Simulation summary

r2SCAN+rVV10 predicts that amorphous SrTiO3 (remark: a learned potential made the glass; this method failed its lab check; its conductivities tend to be low) has a vibrational thermal conductivity at 600 K in the Allen–Feldman model of 0.810 W m-1 K-1.
r²SCAN gives molybdenum-silicon glass (50 at.% Mo and 50 at.% Si) (remark: a learned potential made the glass; this method failed its lab check) a total thermal conductivity (T = 600 K) of 7.37 W m-1 K-1.
r²SCAN predicts that Si0.59Al0.21Ta0.2Ox glass (remark: a learned potential made the glass) has a formation energy of -2.943 eV/atom.
r2SCAN+rVV10 gives Ge–As–Se glass (27 at.% Ge, 38 at.% As and 35 at.% Se) (remark: a learned potential made the glass; this method failed its lab check; its conductivities tend to be low) a vibrational thermal conductivity at 100 K in the Allen–Feldman model of 0.148 W m-1 K-1, a vibrational thermal conductivity at 150 K in the Allen–Feldman model of 0.159 W m-1 K-1, a vibrational thermal conductivity at 200 K in the Allen–Feldman model of 0.163 W m-1 K-1, a vibrational thermal conductivity at 250 K in the Allen–Feldman model of 0.166 W m-1 K-1, a vibrational thermal conductivity at 400 K in the Allen–Feldman model of 0.168 W m-1 K-1 and a vibrational thermal conductivity at 500 K in the Allen–Feldman model of 0.169 W m-1 K-1.
HSE06 predicts that Si-Y-Al-O-N glass (cation ratio Si:Y:Al = 42:30:28, N/(N+O) = 0.11) (remark: a learned potential made the glass) has a computed bandgap energy with band tails included of 4.938 eV.
r2SCAN+rVV10 gives C3H2 glass (2.391 g/cm3) (remark: a learned potential made the glass; the glass is under strong stress; this method failed its lab check; its conductivities tend to be low) an Allen–Feldman thermal conductivity κAF at 300 K of 1.48 W m-1 K-1 and a thermal diffusivity α at 300 K of 0.748 mm²/s.
r2SCAN+rVV10 predicts that Si-Al-B-O-N glass (cation ratio Si:Al:B = 72:19:9, N/(N+O) = 0.65) (remark: a learned potential made the glass) has a density of 2.854 g cm⁻³, a Young's modulus of 186.690 GPa, an average cation coordination of 3.909, an average distance between bonded atoms of 1.718 Å and a formation energy of -1.676 eV/atom.
r2SCAN+rVV10 gives amorphous In12Se88 (remark: a learned potential made the glass) a density of 4.56 g cm⁻³.
r2SCAN+rVV10 predicts that As–Te–Se glass (40 at.% As, 42 at.% Te and 18 at.% Se) (remark: a learned potential made the glass) has a harmonic specific heat at 100 K of 0.194 J/g·K, a harmonic specific heat at 150 K of 0.222 J/g·K, a harmonic specific heat at 200 K of 0.235 J/g·K, a harmonic specific heat at 250 K of 0.242 J/g·K, a harmonic specific heat at 300 K of 0.246 J/g·K and a harmonic specific heat at 400 K of 0.250 J/g·K.
r2SCAN+rVV10 predicts that amorphous Zr70Si30 oxide (remark: a learned potential made the glass) has a density of 4.50 g cm⁻³.
HSE06 predicts that interstitial Cl in amorphous Al3O3N (mean over sites, Fermi level at the valence band's top, against Cl2 molecules) (remark: this method failed its lab check in oxides; a learned potential made the glass; the carrier often lies away from the defect) has a formation energy in charge state +1 of 0.18 eV.
r2SCAN+rVV10 predicts that As–Se glass (5 at.% As and 95 at.% Se) (remark: a learned potential made the glass) has a harmonic specific heat at 100 K of 0.231 J/g·K, a harmonic specific heat at 150 K of 0.269 J/g·K, a harmonic specific heat at 200 K of 0.287 J/g·K, a harmonic specific heat at 250 K of 0.297 J/g·K, a harmonic specific heat at 300 K of 0.303 J/g·K and a harmonic specific heat at 400 K of 0.308 J/g·K.